Computed values

crystal, space group, theory, remark, mixing enthalpy with respect to R-3m Pd2CuSn4 and R-3m Au2CuSn4 [meV per atom]
monoclinic PdAuCuSn4, No. 10, r²SCAN+D3(BJ)-ATM, doubtful: it includes the strain energy of another functional's geometry, -2.272